Computed values

formula	functional	energy of formation [eV/atom]	measured
wolframite-type magnesium molybdate	TM	-2.35	MgMoO4 (C2/m): formation enthalpy -329.9 kcal/mol (298 K)